{"formula": "Ca3MgSn2", "sg": "I-42d, #122", "xc": "DFT-r2SCAN", "calculated band gap [eV]": 0.9}
{"formula": "Tl4BiO2F3", "sg": "P4/nmm, #129", "xc": "r²SCAN+rVV10", "density [g/cm³]": 8.83, "energy above competing phases [meV/atom]": 55, "cohesive energy [eV/atom]": 3.55}
{"formula": "Cu3FeF6", "sg": "R-3, #148", "xc": "r²SCAN+U", "net magnetic moment [μB per atom]": 0.0}
{"formula": "RhIr2Te3Cl3", "sg": "Cmc2_1, #36", "xc": "r²SCAN+D4", "density [g/cm³]": 7.57, "energy above competing phases [meV/atom]": 40}
{"formula": "CoNbCl6", "sg": "R3, #146", "xc": "r²SCAN+U+rVV10", "volume [Å³ per atom]": 24}
{"formula": "Co6H", "sg": "C2/m, #12", "xc": "DFT-r2SCAN", "net magnetic moment [μB per atom]": 1.6}
{"formula": "NaScZr2Se6", "sg": "P-31m, #162", "xc": "r²SCAN+rVV10", "density [g/cm³]": 4.53, "energy above competing phases [meV/atom]": 21, "cohesive energy [eV/atom]": 5.01}
{"formula": "HfGa2-type TiAl2", "xc": "DFT-r2SCAN", "formation energy [eV per atom]": -0.5}